Computed values

Compound & Space group & System & Functional & Remark & Result \\
\hline
Nb2Ru & I4/mmm, #139 & - & r²SCAN & - & a-axis lattice constant 3.202 Å; lattice constant c 9.681 Å \\
grattarolaite (Fe3PO7) & - & substitutional F on the O site (FO) (3-fold site), 7.14% F & PBEsol & not the ground state & a-axis lattice constant 7.928 Å; lattice constant c 7.058 Å; average bond length at the dopant site (3 nearest neighbors) 2.094 Å; change in average atomic volume -1.816 % \\
IrPdGe2 & Pmn21 & - & r²SCAN & - & a-axis lattice constant 3.637 Å; b-axis lattice constant 5.569 Å; lattice constant c 6.233 Å; crystallographic density Dx 11.68 g/cm³; average nearest-neighbor distance ⟨dNN⟩ 2.463 Å; mean interatomic distance between iridium and its 10 nearest neighbouring atoms 2.713 Å \\
Pd2Si & P31m & W substituting for Pd (4-fold site), 1 in 18 & r²SCAN & - & a-axis lattice constant 6.492 Å; lattice constant c 3.511 Å; average bond length at the dopant site (4 nearest neighbors) 2.467 Å; change in average atomic volume 1.147 % \\
MgIn2GeN4 & I-42m, #121 & substitutional Sb on the Mg site (SbMg), 1 in 4 & r²SCAN & - & a-axis lattice constant 4.917 Å; lattice constant c 9.285 Å; average bond length at the dopant site (4 nearest neighbors) 2.295 Å; change in average atomic volume 3.166 % \\
YSc4Hf & Amm2, #38 & substitutional Zr on the Y site (ZrY), 1 in 6 & r²SCAN & - & a-axis lattice constant 5.202 Å; b-axis lattice constant 3.320 Å; lattice constant c 17.53 Å; average bond length at the dopant site (12 nearest neighbors) 3.290 Å; change in average atomic volume -1.142 % \\
Co2Pt2Ni5 & C2/m & - & r²SCAN & - & a-axis lattice constant 10.79 Å; b-axis lattice constant 3.629 Å; lattice constant c 5.725 Å; crystallographic density Dx 12.53 g/cm³; average nearest-neighbor distance ⟨dNN⟩ 2.479 Å; conventional-cell β 108.6 ° \\
Y4SiSb2 & I-42d, #122 & substitutional As on the Sb site (AsSb), 1 in 8 & r²SCAN & - & a-axis lattice constant 8.949 Å; lattice constant c 9.207 Å; average bond length at the dopant site (8 nearest neighbors) 3.091 Å; change in average atomic volume -1.283 % \\